Crystal  Space group  Method  Result
CuScSnSe3  P2_1/m, no. 11  DFT (r2SCAN)  copper 3d occupation number per atom 9.7; occupied Cu 3d band center relative to the valence band maximum -2.21 eV; scandium 3d occupation number per atom 1.7; tin 5s occupation number per atom 1.9; occupied Sn 5s band center relative to the valence band maximum -5.97 eV; tin 5p occupation number per atom 1.7
Ti2AuN MAX phase  -  DFT (r2SCAN)  titanium 3d occupation number per atom 2.7; EF-referenced center of mass of the occupied Ti 3d partial DOS -2.60 eV; gold 5d occupation number per atom 9.6; EF-referenced center of mass of the occupied Au 5d partial DOS -4.90 eV; nitrogen 2p occupation number per atom 4.1; EF-referenced center of mass of the occupied N 2p partial DOS -5.66 eV
Ag6AlSb  P4/mmm, no. 123  DFT (r2SCAN)  antimony 5p occupation number per atom 3.9; EF-referenced center of mass of the occupied Sb 5p partial DOS -3.36 eV
Hf3ZnN  Cmcm, no. 63  DFT (r2SCAN)  hafnium 5d occupation number per atom 3.0; EF-referenced center of mass of the occupied Hf 5d partial DOS -2.25 eV; zinc 3d occupation number per atom 9.9; EF-referenced center of mass of the occupied Zn 3d partial DOS -7.32 eV; nitrogen 2p occupation number per atom 4.1; EF-referenced center of mass of the occupied N 2p partial DOS -5.37 eV
Ti3Mo3Sb2  R32  DFT (r2SCAN)  antimony 5p occupation number per atom 3.5; EF-referenced center of mass of the occupied Sb 5p partial DOS -4.40 eV
L21 SmAu2In  -  DFT (r2SCAN)  samarium 5d occupation number per atom 2.4; EF-referenced center of mass of the occupied Sm 5d partial DOS -2.90 eV; gold 5d occupation number per atom 9.6; EF-referenced center of mass of the occupied Au 5d partial DOS -4.70 eV; indium 5s occupation number per atom 1.3; EF-referenced center of mass of the occupied In 5s partial DOS -5.74 eV
NbV3C2  Imma, no. 74  DFT (r2SCAN)  niobium 4d occupation number per atom 4.2; EF-referenced center of mass of the occupied Nb 4d partial DOS -3.05 eV; vanadium 3d occupation number per atom 3.8; EF-referenced center of mass of the occupied V 3d partial DOS -2.33 eV; carbon 2p occupation number per atom 3.3; EF-referenced center of mass of the occupied C 2p partial DOS -4.52 eV
ferberite (FeWO4)  -  r²SCAN+U  iron 3d occupation number per atom 6.1; occupied Fe 3d band center relative to the valence band maximum -3.48 eV; tungsten 5d occupation number per atom 3.0; occupied W 5d band center relative to the valence band maximum -6.00 eV; oxygen 2p occupation number per atom 4.9; occupied O 2p band center relative to the valence band maximum -4.52 eV